{"compound": "D022 tantalum trialuminide", "space_group": "I4/mmm", "system": "beryllium on the aluminum site (site 1 of 2), site fraction 1/27", "method": "r²SCAN+SOC", "electronic density of states near the Fermi level (within about 0.4 eV) [states/eV per atom]": 0.188}
{"compound": "Ga2Zn2Au7", "space_group": "Imm2", "system": "(010) slab, slab thickness = 6.2 Å", "method": "GGA-PBEsol", "electronic density of states near the Fermi level (within about 0.2 eV) [states/eV per atom]": 0.298}
{"compound": "NiRh4", "space_group": "I4/m", "system": "neutral nickel antisite on the rhodium site, in the rhodium-rich limit, using a cell of 30 atoms", "method": "PET-OMat-S (machine-learned potential)", "E_form [eV]": 0.09}
{"compound": "Ni7Ru", "space_group": "Fm-3m", "system": "cobalt on the ruthenium site, site fraction 1/4", "method": "MACE-MPA-0 (machine-learned potential)", "substitution energy [eV]": -0.55}
{"compound": "Pb5Se2Te3", "space_group": "Immm", "system": "(100) slab, slab thickness = 6.7 Å", "method": "r2SCAN meta-GGA", "remark": "doubtful: the cells may differ in a second way, such as a distortion that only some of them made, so their differences needn't come from the stated change", "ionization potential [eV]": 4.72}
{"compound": "Cd6TeS4Se", "space_group": "Cm", "method": "PET-OMat-S (machine-learned potential)", "vt (polycrystal) [km s⁻¹]": 1.806, "Debye temperature ΘD from the average sound velocity [K]": 198.3}
{"compound": "Sr2CaMgCl8", "space_group": "Immm", "method": "HSE06 hybrid DFT", "mass per unit volume [g/cm3]": 2.463, "mean nearest-neighbor separation [Å]": 2.638, "cell parameter a [Å]": 8.389, "unit cell dimension b [Å]": 9.178, "unit cell dimension c [Å]": 9.164, "average distance between Ca and its 6 nearest neighbours [Å]": 2.772}
{"compound": "Al3GaP3As", "space_group": "P3m1", "system": "(11-20) slab, slab thickness = 7.8 Å", "method": "r2SCAN meta-GGA", "electron affinity (EA) [eV]": 3.74}